compound  space group  system  theory  density of states within about 0.4 eV of the Fermi level [states/eV per atom]
SnCuMgS4  Imma  Zn(Mg), site fraction 1/4  HSE06  0.539